Simulation summary

With r²SCAN, we obtain for a silver interstitial defect (Ag(i)) in SnMg22Te24 [Pmm2, No. 25] a relaxation volume Ω_rel of an interstitial silver atom of 19.8 Å³ and a change in total cell magnetisation on addition of one silver atom of 0.00 Bohr magnetons. With r2SCAN+rVV10, we obtain for a silver interstitial defect (Ag(i)) in SnMg25Se27 [I4mm, No. 107] a relaxation volume Ω_rel of an interstitial silver atom of 8.4 Å³ and a change in total cell magnetisation on addition of one silver atom of 0.00 Bohr magnetons. Calculations on a silver interstitial defect (Ag(i)) in Cd9Te7Se2 [Cmc21, No. 36] with r2SCAN+rVV10 yield a relaxation volume Ω_rel of an interstitial silver atom of 16.2 Å³ and a change in total cell magnetisation on addition of one silver atom of 0.00 Bohr magnetons. With r2SCAN+rVV10, we obtain for a silver interstitial defect (Ag(i)) in SnIn4Mg4Te12 [C2, No. 5] a relaxation volume Ω_rel of an interstitial silver atom of 13.0 Å³ and a change in total cell magnetisation on addition of one silver atom of 0.00 Bohr magnetons. Calculations on a silver interstitial defect (Ag(i)) in ordered ZrSe0.5S1.5 [R-3m, No. 166] with r2SCAN+rVV10 yield a relaxation volume Ω_rel of an interstitial silver atom of 16.7 Å³ and a change in total cell magnetisation on addition of one silver atom of 0.00 Bohr magnetons. Calculations on a silver interstitial defect (Ag(i)) in SnCd30Se21S11 [Cm, No. 8] with r2SCAN+rVV10 yield a relaxation volume Ω_rel of an interstitial silver atom of 31.5 Å³ and a change in total cell magnetisation on addition of one silver atom of 0.88 Bohr magnetons.